Task: estimate the scalar-relativistic LDA result for an isolated neutral S–Ba atom pair (lowest electronic state found, relative to the separate atoms) (remark: not checked against measurements).
Answer: interaction energy at a separation of 0.6 Å 909.6 eV, interaction energy at a separation of 0.7 Å 547.4 eV, interaction energy at a separation of 0.8 Å 351.9 eV, interaction energy at a separation of 0.9 Å 238.9 eV, interaction energy at a separation of 1 Å 162.9 eV and interaction energy at a separation of 1.1 Å 111.3 eV

Task: estimate the scalar-relativistic CCSD(T) result for a system of two uncharged Rb atoms in free space (lowest electronic state found, relative to the separate atoms) (remark: not checked against measurements).
Answer: interaction energy at a separation of 1.3 Å 73.44 eV, interaction energy at a separation of 1.4 Å 52.85 eV, interaction energy at a separation of 1.5 Å 38.41 eV, interaction energy at a separation of 1.6 Å 28.08 eV, interaction energy at a separation of 1.8 Å 15.09 eV and interaction energy at a separation of 2 Å 8.097 eV